- K₂Sb₃S₆ (C2/m), wavelength: 633, thickness: 10: r2SCAN+rVV10 lowest plasma energy Ep over electric-field directions 0.51 eV, ωp,mid/ωp,max (principal values) 0.99, width of the transparency window above the lowest plasmon 1.10 eV, reflectance at 633 nm 29 %, negative of the ratio of the real to the imaginary part of the permittivity at 633 nm 0.00, lightness in CIE L*a*b* colour space 62
- Sc₂ZrN₃ (Immm): r²SCAN lowest plasma energy Ep over electric-field directions 5.47 eV, ωp,mid/ωp,max (principal values) 1, fraction of incident solar radiation absorbed by a flat surface 41 %, light transmittance τv of a layer of thickness 10 nm under daylight illumination 94 %, negative of the ratio of the real to the imaginary part of the permittivity at 633 nm 1.19, reflectance at 633 nm 51 %
- KBaAg₂Te₄ (I4mm): r2SCAN+rVV10 lowest plasma energy Ep over electric-field directions 0.12 eV, ωp,mid/ωp,max (principal values) 1, fraction of incident solar radiation absorbed by a flat surface 51 %, light transmittance τv of a layer of thickness 10 nm under daylight illumination 87 %, negative of the ratio of the real to the imaginary part of the permittivity at 633 nm 0.00, reflectance at 633 nm 45 %
- Zr2CS MAX phase (P63/mmc), wavelength: 633, thickness: 10: PBEsol lowest plasma energy Ep over electric-field directions 2.68 eV, ωp,mid/ωp,max (principal values) 1, reflectance at 633 nm 49 %, negative of the ratio of the real to the imaginary part of the permittivity at 633 nm 0.00, lightness in CIE L*a*b* colour space 73, a* 1
- Ca₃Au (Pnma): r2SCAN+rVV10 lowest plasma energy Ep over electric-field directions 2.76 eV, ωp,mid/ωp,max (principal values) 0.92, fraction of incident solar radiation absorbed by a flat surface 30 %, light transmittance τv of a layer of thickness 10 nm under daylight illumination 51 %, negative of the ratio of the real to the imaginary part of the permittivity at 1550 nm 0.85, reflectance at 1550 nm 80 %
- tetragonal WSi2 (I4/mmm): r²SCAN lowest plasma energy Ep over electric-field directions 2.62 eV, ωp,mid/ωp,max (principal values) 0.89, fraction of incident solar radiation absorbed by a flat surface 57 %, light transmittance τv of a layer of thickness 10 nm under daylight illumination 26 %, negative of the ratio of the real to the imaginary part of the permittivity at 633 nm 0.00, reflectance at 633 nm 44 %
- NaCl-type protactinium monocarbide, wavelength: 555, thickness: 200: PBEsol lowest plasma energy Ep over electric-field directions 6.21 eV, ωp,mid/ωp,max (principal values) 1, reflectance at 555 nm 39 %, negative of the ratio of the real to the imaginary part of the permittivity at 555 nm 0.00, lightness in CIE L*a*b* colour space 69.1, a* -1
- Sc₄PSe₃ (Cmmm), wavelength: 633, thickness: 10: PBEsol lowest plasma energy Ep over electric-field directions 3.50 eV, ωp,mid/ωp,max (principal values) 0.94, reflectance at 633 nm 25 %, negative of the ratio of the real to the imaginary part of the permittivity at 633 nm 0.00, lightness in CIE L*a*b* colour space 57, a* 0.00